Simulation summary

Within r²SCAN, an In atom (bonded to 5 O; 3.85 Å from the defect) at interstitial H (charge +1; as a hydroxyl; nearest metals Zn at 2.6 Å, In at 2.7 Å, In at 2.8 Å, Ga at 3.2 Å and Ga at 3.2 Å) in InGaZnO4 in a low-density amorphous state at 5.53 g/cm³ (remark: not checked against measurements; a learned potential made the glass; includes a lasting rearrangement of the glass; without the cell's charged background, about 0.2 eV higher per unit of positive charge; with the core hole its sign may differ) is found to have an initial-state In 1s core-level binding energy shift relative to the In average in the defect-free film of -0.09 eV and a change in the atom's initial-state In 1s binding energy on introducing the defect of -0.10 eV.
An In atom (bonded to 6 O; to 5 O without the defect; 2.75 Å from the defect) at interstitial H (charge -1; as a hydroxyl; nearest metals Zn at 2.5 Å, In at 2.7 Å, In at 2.7 Å, In at 2.9 Å and Ga at 3.1 Å) in amorphous phase of In-Ga-Zn-O with 4:2:3 cation stoichiometry was studied in r²SCAN (remark: not checked against measurements; a learned potential made the glass; it may ionize in a larger cell; metals trap two of the electrons, and in HSE06 such forms are almost never as stable as charge +1; without the cell's charged background, about 0.2 eV higher per unit of positive charge; with the core hole its sign may differ), where its initial-state In 1s core-level binding energy shift relative to the In average in the defect-free film equals 0.38 eV and its change in the atom's initial-state In 1s binding energy on introducing the defect equals -0.25 eV.
Within r²SCAN, an In atom (bonded to 5 O; 3.62 Å from the defect) at an O vacancy holding one H (charge +1; as H on metal; the missing O was bonded to 3 In; nearest metals In at 2.0 Å, In at 2.1 Å, In at 2.8 Å, In at 3.3 Å and In at 3.7 Å) in a-InZnO (In:Zn = 2:1) (remark: not checked against measurements; a learned potential made the glass; without the cell's charged background, about 0.2 eV higher per unit of positive charge; with the core hole its sign may differ) is found to have an initial-state In 1s core-level binding energy shift relative to the In average in the defect-free film of 0.05 eV and a change in the atom's initial-state In 1s binding energy on introducing the defect of 0.04 eV.
Within r²SCAN, an In atom (bonded to 5 O; 3.70 Å from the defect) at interstitial H (charge +1; as a hydroxyl; nearest metals Ga at 2.3 Å, Ga at 2.5 Å, Zn at 2.7 Å, Ga at 3.3 Å and In at 3.3 Å) in amorphous phase of In-Ga-Zn-O with 2:1:2 cation stoichiometry (remark: not checked against measurements; a learned potential made the glass; includes a lasting rearrangement of the glass; without the cell's charged background, about 0.2 eV higher per unit of positive charge; with the core hole its sign may differ) is found to have an initial-state In 1s core-level binding energy shift relative to the In average in the defect-free film of 0.05 eV and a change in the atom's initial-state In 1s binding energy on introducing the defect of 0.01 eV.
An In atom (bonded to 6 O; 3.61 Å from the defect) at an O vacancy holding two H (charge +2; as one H on metal and a hydroxyl; the missing O was bonded to 4 In; nearest metals In at 2.1 Å, In at 2.2 Å, In at 2.3 Å, In at 2.7 Å and In at 3.6 Å) in amorphous In-Ga-Zn oxide (In:Ga:Zn = 4:1:1) was studied in r²SCAN (remark: not checked against measurements; a learned potential made the glass; includes a lasting rearrangement of the glass; without the cell's charged background, about 0.2 eV higher per unit of positive charge; with the core hole its sign may differ), where its initial-state In 1s core-level binding energy shift relative to the In average in the defect-free film equals -0.04 eV and its change in the atom's initial-state In 1s binding energy on introducing the defect equals 0.10 eV.
An In atom (bonded to 5 O; 3.75 Å from the defect) at an O vacancy (charge 0; the missing O was bonded to 1 Ga and 2 Zn; nearest metals Ga at 1.6 Å, Zn at 1.6 Å, Zn at 2.8 Å, Zn at 3.0 Å and Zn at 3.3 Å) in amorphous phase of In-Ga-Zn-O with 2:1:1 cation stoichiometry was studied in r²SCAN (remark: not checked against measurements; a learned potential made the glass; with the core hole its sign may differ), where its initial-state In 1s core-level binding energy shift relative to the In average in the defect-free film equals -0.03 eV and its change in the atom's initial-state In 1s binding energy on introducing the defect equals 0.02 eV.
An In atom (bonded to 5 O; to 6 O without the defect; 2.85 Å from the defect) at an O vacancy holding two H (charge +2; as one H on metal and a hydroxyl; the missing O was bonded to 4 In; nearest metals In at 2.1 Å, In at 2.5 Å, In at 2.8 Å, In at 2.9 Å and In at 3.5 Å) in amorphous In2O3 was studied in r²SCAN (remark: not checked against measurements; a learned potential made the glass; without the cell's charged background, about 0.2 eV higher per unit of positive charge; with the core hole its sign may differ), where its initial-state In 1s core-level binding energy shift relative to the In average in the defect-free film equals -0.13 eV and its change in the atom's initial-state In 1s binding energy on introducing the defect equals -0.04 eV.
An In atom (bonded to 5 O; 3.87 Å from the defect) at an O vacancy (charge +2; the missing O was bonded to 3 In; nearest metals In at 2.6 Å, In at 2.6 Å, In at 2.7 Å, In at 3.1 Å and In at 3.5 Å) in amorphous phase of In-Ga-Zn-O with 3:1:1 cation stoichiometry was studied in r²SCAN (remark: not checked against measurements; a learned potential made the glass; without the cell's charged background, about 0.2 eV higher per unit of positive charge; with the core hole its sign may differ), where its initial-state In 1s core-level binding energy shift relative to the In average in the defect-free film equals -0.06 eV and its change in the atom's initial-state In 1s binding energy on introducing the defect equals -0.03 eV.
An In atom (bonded to 5 O; to 6 O without the defect; 2.58 Å from the defect) at an O vacancy (charge +2; the missing O was bonded to 3 In and 1 Ga; nearest metals In at 2.2 Å, Ga at 2.3 Å, In at 2.5 Å, In at 2.6 Å and Ga at 3.8 Å) in a-InGaO (In:Ga = 1:1) was studied in r²SCAN (remark: not checked against measurements; a learned potential made the glass; without the cell's charged background, about 0.2 eV higher per unit of positive charge; with the core hole its sign may differ), where its initial-state In 1s core-level binding energy shift relative to the In average in the defect-free film equals 0.61 eV and its change in the atom's initial-state In 1s binding energy on introducing the defect equals 0.45 eV.
An In atom (bonded to 5 O; to 6 O without the defect; 2.47 Å from the defect) at an O vacancy holding one H (charge -1; as H on metal; the missing O was bonded to 3 In and 1 Zn; nearest metals Zn at 1.7 Å, In at 2.1 Å, In at 2.4 Å, In at 2.5 Å and In at 3.5 Å) in amorphous phase of In-Ga-Zn-O with 3:1:2 cation stoichiometry was studied in r²SCAN (remark: not checked against measurements; a learned potential made the glass; it may ionize in a larger cell; metals trap two of the electrons, and in HSE06 such forms are almost never as stable as charge +1; without the cell's charged background, about 0.2 eV higher per unit of positive charge; with the core hole its sign may differ), where its initial-state In 1s core-level binding energy shift relative to the In average in the defect-free film equals 0.10 eV and its change in the atom's initial-state In 1s binding energy on introducing the defect equals 0.36 eV.